Task: estimate the r2SCAN result for the (01-18) surface of Zn2P2Se6 in R-3.
Answer: surface energy σ 0.10 J m⁻²

Task: estimate the r2SCAN result for the (30-31) surface of Co3Ni in P63/mmc.
Answer: surface energy σ 2.60 J m⁻²

Q: What does PBEsol give for the (001) surface of ScW3B4 in Amm2?
A: The surface energy σ is 3.37 J m⁻².

Task: estimate the r2SCAN result for the (10-11) surface of ZrRe2 in R-3m.
Answer: surface energy σ 2.88 J m⁻²